When RbYAuTe3 in Cmcm is calculated with r2SCAN+rVV10, the absorptive part ε2 of the interband dielectric function averaged from 800 to 2500 nm is 6.8.

When Mo2Ni6Cu in P42/mnm is calculated with r2SCAN, the absorptive part ε2 of the interband dielectric function averaged from 800 to 2500 nm is 51.

When LaBi2O4Te in P4/mmm is calculated with r2SCAN, the absorptive part ε2 of the interband dielectric function averaged from 800 to 2500 nm is 1.7.

When ScTi2Ni4Ge4 in Immm is calculated with r2SCAN, the absorptive part ε2 of the interband dielectric function averaged from 800 to 2500 nm is 27.

We ran r2SCAN on Sc4AgZn3 in R-3m and found that its absorptive part ε2 of the interband dielectric function averaged from 800 to 2500 nm is 12.

When BaZn2GaGe in I4mm is calculated with r2SCAN, the absorptive part ε2 of the interband dielectric function averaged from 800 to 2500 nm is 19.

When La2Ir4ZnSi3 in P-4m2 is calculated with r2SCAN, the absorptive part ε2 of the interband dielectric function averaged from 800 to 2500 nm is 27.

We ran r2SCAN on La3Rh2 in R-3c and found that its absorptive part ε2 of the interband dielectric function averaged from 800 to 2500 nm is 30.

When RbBi2 in Fd-3m is calculated with r2SCAN+rVV10, the absorptive part ε2 of the interband dielectric function averaged from 800 to 2500 nm is 34.

We ran r2SCAN on YAu2Ga2 in I4/mmm and found that its absorptive part ε2 of the interband dielectric function averaged from 800 to 2500 nm is 24.

We ran r2SCAN on β-Au7Ga2 and found that its absorptive part ε2 of the interband dielectric function averaged from 800 to 2500 nm is 47.

We ran r2SCAN on Ta3B2S in P63/mmc and found that its absorptive part ε2 of the interband dielectric function averaged from 800 to 2500 nm is 36.

We ran r2SCAN on HgTl in Pm-3m and found that its absorptive part ε2 of the interband dielectric function averaged from 800 to 2500 nm is 9.9.

When Y3C2Bi in P63/mmc is calculated with r2SCAN, the absorptive part ε2 of the interband dielectric function averaged from 800 to 2500 nm is 9.3.

We ran r2SCAN on Ta6NiSn2 in P-62m and found that its absorptive part ε2 of the interband dielectric function averaged from 800 to 2500 nm is 40.

When FeB in I41/amd is calculated with r2SCAN, the absorptive part ε2 of the interband dielectric function averaged from 800 to 2500 nm is 36.

We ran r2SCAN on CoCuGa2 in P4/mmm and found that its absorptive part ε2 of the interband dielectric function averaged from 800 to 2500 nm is 28.

When Sr2Ga3Si2 in C2/m is calculated with r2SCAN, the absorptive part ε2 of the interband dielectric function averaged from 800 to 2500 nm is 20.

We ran r2SCAN on Zr2CuSi4 in Cmcm and found that its absorptive part ε2 of the interband dielectric function averaged from 800 to 2500 nm is 33.

We ran r2SCAN on ErReB4 in Pbam and found that its absorptive part ε2 of the interband dielectric function averaged from 800 to 2500 nm is 20.

We ran r2SCAN+rVV10 on PrAs in P4/mmm and found that its absorptive part ε2 of the interband dielectric function averaged from 800 to 2500 nm is 22.

We ran r2SCAN on Ag4Au8Si in Pmm2 and found that its absorptive part ε2 of the interband dielectric function averaged from 800 to 2500 nm is 56.

When YGa5Al in P4/mmm is calculated with r2SCAN, the absorptive part ε2 of the interband dielectric function averaged from 800 to 2500 nm is 56.

We ran r2SCAN on Y2ZrPd3Al3 in Amm2 and found that its absorptive part ε2 of the interband dielectric function averaged from 800 to 2500 nm is 26.

When HfPd8Al2 in Immm is calculated with r2SCAN, the absorptive part ε2 of the interband dielectric function averaged from 800 to 2500 nm is 31.

When TiRh5Ga2 in I4/mmm is calculated with r2SCAN, the absorptive part ε2 of the interband dielectric function averaged from 800 to 2500 nm is 50.

When La3Pt8Al in R3m is calculated with r2SCAN, the absorptive part ε2 of the interband dielectric function averaged from 800 to 2500 nm is 34.

We ran r2SCAN on Y2CoNiC in P4/mmm and found that its absorptive part ε2 of the interband dielectric function averaged from 800 to 2500 nm is 27.

We ran r2SCAN on FeRh4Ir4 in I4/mmm and found that its absorptive part ε2 of the interband dielectric function averaged from 800 to 2500 nm is 113.

We ran r2SCAN on Sc2CoZnC in P4/mmm and found that its absorptive part ε2 of the interband dielectric function averaged from 800 to 2500 nm is 26.

When Sc4Pt3Al16 in P4/mmm is calculated with r2SCAN, the absorptive part ε2 of the interband dielectric function averaged from 800 to 2500 nm is 31.

We ran r2SCAN on Pd6Au5S in Immm and found that its absorptive part ε2 of the interband dielectric function averaged from 800 to 2500 nm is 46.